Task: estimate the r2SCAN+rVV10 result for a Ga DB (As_2O back-bonded) near Al2O3/In0.5Ga0.5As(001) with cation termination (0.5 Å into the In0.5Ga0.5As from interface 1, the upper cation-terminated (001) face of In0.5Ga0.5As against Al2O3, total charge 0, reaction: among the atoms of Ga• + NH3, a step that breaks N-H and forms Ga-H and Al-O) (remark: one path at one site in one model; not checked against measurements).
Answer: energy of the initial state relative to the neutral dangling bond alone and NH3 in the gas -0.78 eV